Computed values

SrMg<sub>9</sub>Au<sub>2</sub> [I4<sub>1</sub>/amd, tetragonal] | r2SCAN meta-GGA | EFG tensor eigenvalue V<sub>zz</sub> for Au 8.96 ×10²¹ V/m² | electric field gradient asymmetry η at the gold nucleus 0.63
Ti<sub>3</sub>O<sub>3</sub>N<sub>2</sub> [Cm, monoclinic], chlorine at the oxygen position, site 2a at 0.91 0 0.56, in equilibrium with the phases into which the crystal would decompose | r2SCAN with HSE06 band edges (remark: further charges may be stable) | charge-state +1 formation energy (E<sub>F</sub> at the VB maximum) -0.49 eV
Ni<sub>4</sub>Rh<sub>4</sub>Zn [I4/mmm, tetragonal] | r2SCAN + spin-orbit coupling | rhodium orbital moment m<sub>orb</sub> for S ∥ c 0.067 μB | Rh orbital magnetic moment (spin quantization axis along a) 0.068 μB
Zr2AtCl5 [Amm2] | r2SCAN shifted to the HSE06 gap + spin-orbit coupling | 589 nm absorption coefficient due to k-conserving transitions 15 per μm
Tb6IrBr10 [P-1] | r2SCAN+rVV10 | EFG tensor eigenvalue V<sub>zz</sub> for Ir 49.8 ×10²¹ V/m² | electric field gradient asymmetry η at the iridium nucleus 0.09 | absolute value of eQV_zz/h at the iridium nucleus 983 MHz | highest nuclear quadrupole resonance frequency of iridium 492 MHz
V15Au [Pmmm], 197Au Mössbauer spectrum | r2SCAN meta-GGA | Mössbauer quadrupole splitting of gold 0.23 mm/s | EFG tensor eigenvalue V<sub>zz</sub> for Au 2.06 ×10²¹ V/m² | electric field gradient asymmetry η at the gold nucleus 0.63
Nb<sub>2</sub>IrGa<sub>3</sub> [P6<sub>3</sub>/mmc, hexagonal], 193Ir Mössbauer spectroscopy | r2SCAN meta-GGA | Mössbauer quadrupole splitting of iridium 0.39 mm/s | EFG tensor eigenvalue V<sub>zz</sub> for Ir 2.51 ×10²¹ V/m² | electric field gradient asymmetry η at the iridium nucleus 0.00
Sr<sub>2</sub>ZrO<sub>4</sub> [Pbam, orthorhombic], iron at the zirconium position, in the growth that favours it most | r2SCAN with HSE06 band edges (remark: further charges may be stable) | midgap formation energy 0.81 eV
Ag4SeF2 [Fdd2] | GW (G₀W₀@HSE06) | computed E<sub>gap</sub> 0.87 eV
ZrTi<sub>4</sub>Co [C2/m, monoclinic] | r2SCAN meta-GGA | T<sub>CW</sub> 28 K
Tl<sub>3</sub>BiSb<sub>2</sub>Te<sub>6</sub> [C2/m, monoclinic] | r2SCAN+rVV10 | absolute value of eQV_zz/h at the antimony nucleus 9.35 MHz | highest nuclear quadrupole resonance frequency of antimony 2.80 MHz
inverse perovskite Ti<sub>3</sub>InN(110) on top of pyrochlore Bi<sub>2</sub>Ru<sub>2</sub>O<sub>7</sub>(110) | r2SCAN+rVV10 (remark: the work of separation and contact potential missed their lab checks) | work function of the film minus that of the substrate -1.03 eV
Mo<sub>3</sub>La/SiO<sub>2</sub> interface | r2SCAN meta-GGA (remark: a learned potential made the glass) | unrelaxed W<sub>sep</sub> 1.831 J/m²
Cu<sub>2</sub>ZnGeTe<sub>3</sub>S [Cm, monoclinic] | r2SCAN+rVV10 | r.m.s. amplitude of vibration of sulfur parallel to the a axis at 298 K 0.098 Å | RMS atomic displacement (S, b axis, 298 K) 0.102 Å | square root of the c-axis mean-square displacement (MSD) of S at 298 K 0.097 Å
MgPtAg [C2/m, monoclinic] | r2SCAN meta-GGA | electric field gradient asymmetry η at the silver nucleus 0.08
BaPdO3 [P63cm], at 300 K | r2SCAN meta-GGA | a-axis lattice thermal conductivity 2.3 W/(m K) | κ<sub>L</sub> along b 2.3 W/(m K) | lattice thermal conductivity along the c axis 28 W/(m K)
Sc7Au2S2 [Imm2] | r2SCAN meta-GGA | EFG tensor eigenvalue V<sub>zz</sub> for Au 24.3 ×10²¹ V/m² | electric field gradient asymmetry η at the gold nucleus 0.79 | absolute value of eQV_zz/h at the gold nucleus 321 MHz | highest nuclear quadrupole resonance frequency of gold 177 MHz
GaAlSe<sub>3</sub> [Cc, monoclinic] | r2SCAN+rVV10 | r.m.s. amplitude of vibration of gallium parallel to the a axis at 298 K 0.105 Å | RMS atomic displacement (Ga, b axis, 298 K) 0.106 Å | square root of the c-axis mean-square displacement (MSD) of Ga at 298 K 0.102 Å | r.m.s. amplitude of vibration of aluminum parallel to the a axis at 298 K 0.103 Å | RMS atomic displacement (Al, b axis, 298 K) 0.103 Å | square root of the c-axis mean-square displacement (MSD) of Al at 298 K 0.098 Å
V<sub>12</sub>FeAl<sub>3</sub> [Pmmm, orthorhombic] | r2SCAN + spin-orbit coupling | Fe orbital magnetic moment (spin quantization axis along a) 0.033 μB | iron orbital moment m<sub>orb</sub> for S ∥ c 0.035 μB
Sr2CoIr2 [Immm] | r2SCAN + spin-orbit coupling | μ<sub>orb</sub> of Co (spins ∥ [1 0.06 0]) 0.069 μB
NiPd6Zn2 [P42/mnm] | r2SCAN + spin-orbit coupling | MAE per unit volume -0.044 MJ/m³ | magnetic anisotropy ΔE -0.035 meV per magnetic atom
ScNiPt<sub>6</sub> [P4/mmm, tetragonal] | r2SCAN + spin-orbit coupling | MAE per unit volume 0.14 MJ/m³ | magnetic anisotropy ΔE 0.11 meV per magnetic atom
amorphous Ca0.6Sr0.4O1 on GaN | r2SCAN meta-GGA (remark: a learned potential made the glass) | insulator density 3.573 g/cm3 | high-frequency dielectric constant of the insulator 3.363
SnSb<sub>3</sub>(PO<sub>4</sub>)<sub>4</sub> [Pm, monoclinic] | HSE06 hybrid DFT | computed E<sub>gap</sub> 1.88 eV
Au<sub>3</sub>K<sub>2</sub>RbAs<sub>2</sub> [R-3m], gold-197 Mössbauer spectra | r2SCAN+rVV10 | Mössbauer quadrupole splitting of gold -4.74 mm/s | EFG tensor eigenvalue V<sub>zz</sub> for Au -44.5 ×10²¹ V/m² | electric field gradient asymmetry η at the gold nucleus 0.15
NbSeBr<sub>3</sub> [P2/c, monoclinic] | HSE06 + spin-orbit coupling | intrinsic S at T = 900 K along the principal axis with the smallest σ -55 μV/K
pyrochlore-type Sc<sub>2</sub>Si<sub>2</sub>O<sub>7</sub>, nickel at the scandium position | r2SCAN with HSE06 band edges | (2−/3−) level relative to the valence band maximum 5.63 eV | (2−/3−) level's depth below the conduction band minimum 0.04 eV
CaLa<sub>3</sub> [R-3m, rhombohedral] | r2SCAN meta-GGA | EFG tensor eigenvalue V<sub>zz</sub> for Ca -0.90 ×10²¹ V/m² | electric field gradient asymmetry η at the calcium nucleus 0.00 | absolute value of eQV_zz/h at the calcium nucleus 0.891 MHz | highest nuclear quadrupole resonance frequency of calcium 0.191 MHz
Ti2AlC [R-3m], neutral Ti vacancy, Ti-rich | r2SCAN meta-GGA (remark: ends as Al on Ti's site beside a vacancy of Al) | formation energy E<sub>f</sub> 3.76 eV
CuCoIrS4 [Imma], 193Ir Mössbauer spectrum | r2SCAN meta-GGA | Mössbauer quadrupole splitting of iridium -1.99 mm/s | EFG tensor eigenvalue V<sub>zz</sub> for Ir -12.7 ×10²¹ V/m² | electric field gradient asymmetry η at the iridium nucleus 0.30
LiBi2IrO6 [P21/c] | r2SCAN meta-GGA | EFG tensor eigenvalue V<sub>zz</sub> for Ir 3.95 ×10²¹ V/m² | electric field gradient asymmetry η at the iridium nucleus 0.72 | absolute value of eQV_zz/h at the iridium nucleus 78.0 MHz | highest nuclear quadrupole resonance frequency of iridium 42.3 MHz
clinopyroxene LiGe<sub>2</sub>VO<sub>6</sub> | r2SCAN + spin-orbit coupling | MAE per unit volume 0.0034 MJ/m³ | magnetic anisotropy ΔE 0.0024 meV per magnetic atom